Computed values

Compound & Symmetry & Functional & Longitudinal speed of sound in a polycrystal [km/s] & Transverse speed of sound in a polycrystal [km/s] & Elastic Debye temperature [K] \\
\hline
rhombohedral Mo₂NbB₆ & R3̄m, No. 166 & DFT-PBEsol & 8.528 & 4.797 & 769.4 \\